A step running parallel to [011] on Al-terminated (100) terraces of nickel monoaluminide (NiAl) (Pm-3m) (unreconstructed, one layer high, from the vicinal (5 -1 1) surface with terraces 10.1 Å wide, second lowest-energy edge termination in PBEsol at midway chemical potentials, whose least coordinated atom is Al with 6 neighbours, stoichiometric) was studied in r2SCAN+rVV10 on rescaled PBEsol geometries (remark: this method missed its lab check), where its step formation energy E$_{step}$ per unit cell along the step equals 441 meV and its step energy per unit length equals 109.2 meV/Å.

Cu_i in Si-rich a-SiN:H with 13 at.% H (charge state 0, ground-state site in each structural model, averaged over models) was studied in HSE06 on r2SCAN geometries (remark: not checked against measurements; the glass is a bond-switching model; the guest binds to a flaw of the glass in some cells), where its solution energy (atomic Cu reference) equals -1.26 eV.

Within ωB97X-D3(BJ), gaseous ScS⁺ (singlet, cation of: scandium monosulfide) is found to have an E$_{ZPE}$ of 0.042 eV and a harmonic wave number ν̃_harm of 675 cm⁻¹.

Within r2SCAN+rVV10, a 5-layer stack of MoS2 in AbA BcB AbA BcB CaC stacking (stacking listed bottom to top, anions in uppercase) (remark: not checked against measurements) is found to have a VBM at Γ relative to the vacuum level above of -5.587 eV, a VBM weight on layer 1 from the bottom of 4 %, a VBM weight on layer 2 from the bottom of 22 %, a VBM weight on layer 3 from the bottom of 32 %, a VBM weight on layer 4 from the bottom of 32 % and a VBM weight on layer 5 from the bottom of 10 %.

Within r2SCAN+rVV10, Cs adatom on a free-standing 1H-MoSe$_{2}$ monolayer containing a single top-layer Se vacancy (adsorption from the upper side, relaxed) (remark: this method missed its lab check) is found to have an atom height above the monolayer mid-plane of 3.72 Å.

The reaction MoO2Cl2 → MoO2Cl* + Cl* at a full inhibitor layer of 1,2,4-triazole (bound by triazole → C2H2N3* + ½ H2; 5.6 per nm²), less one molecule per cell, on bare TiN(100) surface (1.78 nm² surface unit cell) was studied in r2SCAN+rVV10 (remark: not checked against measurements; its electronic state is in doubt), where its ΔE$_{TS}$ (vs. separated reactants) equals -1.18 eV, its transition-state energy relative to the adsorbed state equals 0.83 eV, its change in transition-state energy due to the inhibitor (inhibited − uninhibited, most favorable site on each) equals 2.78 eV and its reaction energy to the adsorbed products, relative to the separated reactants equals -1.80 eV.

Within scalar-relativistic LDA, an isolated pair of neutral Ge and Nb atoms (lowest electronic state found, classical scattering by the repulsive part of the potential, by centre-of-mass energy) (remark: not checked against measurements) is found to have a momentum-transfer cross section at 100 eV of 4.30 Å², a momentum-transfer cross section at 300 eV of 2.68 Å², a momentum-transfer cross section at 1000 eV of 1.45 Å² and a momentum-transfer cross section at 3000 eV of 0.781 Å².

Within harmonic transition-state theory on optB88-vdW//rev-vdW-DF2, the reaction Ru(dmbd)(CO)3* → Ru(CO)3* + dmbd* on Ru(0001) (dmbd: 2,3-dimethylbutadiene) (remark: the same calculation in rev-vdW-DF2 missed its lab check on barriers; a ligand is bound by another atom than usual; the path may rise further; only an estimate, as no saddle converged) is found to have a log10 k$_{f}$(200 °C) in s⁻¹ of -0.1, a log10 k$_{f}$(300 °C) in s⁻¹ of 2.3 and a log10 k$_{f}$(400 °C) in s⁻¹ of 4.0.